Calculated properties

| formula | space group | system | theory | result |
|---|---|---|---|---|
| HfZrNb2N4 | P3m1 | (11-20) surface, 6.1 Å film | r²SCAN | work function Φ 3.86 eV |
| ordered Si0.5Ge8.5C | #6 | dopants far apart | r²SCAN | shortest Si–Si distance 3.873 Å |
| Ti2Mo5 (0001) surface | #166 | film thickness 12.7 Å | PBEsol+DMFT | max. long-lived d moment (PM state) 0.155 μB; largest instantaneous d-shell magnetic moment 1.806 μB; quasiparticle mass renormalisation 1.138 |
| Pb3SnO6 | #148 | - | r²SCAN | V/N 14.4 A^3/atom |
| Sc3Pd2Al2Ga2 | Pm | - | LDA | mean density of states in a window of roughly ±0.4 eV centred on E_F 0.596 states/eV per atom |
| SrCd2 | - | (110) film, about 11 Å thick, with Ag for the outermost Cd | r²SCAN | mean density of states in a window of roughly ±0.2 eV centred on E_F 0.656 states/eV per atom |
| RhPt2Cu4Ni | #139 | - | r²SCAN+rVV10 | mean density of states in a window of roughly ±0.4 eV centred on E_F 1.303 states/eV per atom; mixing enthalpy with respect to I4/mmm RhPt2Cu5 and I4/mmm RhPt2Ni5 56.30 meV atom⁻¹ |
| K2NiF4-type Ca2SiO4 | - | substitutional Ti on the Si site, on 1 of 5 sublattice sites | vdW-DF3-opt1 | calculated widest band gap in the vicinity of the Fermi level 3.331 eV; calculated energy gap between occupied and unoccupied states 3.331 eV |